Calculated properties

WMoSSe3 in Pm, monoclinic, 2D form, 2L
functional: rev-vdW-DF2
hole mass (harmonic mean over directions): 1.381 m_e

orthorhombic MgSiN2 in Pna21, Cl substituting for N (site 2 of 2), 1 in 16
functional: HSE06
computed widest gap near the Fermi level: 2.906 eV
computed gap between filled and empty levels: 2.042 eV
observed: undoped MgSiN2 (Pna21): band gap = 5.6 eV (X-ray emission and absorption)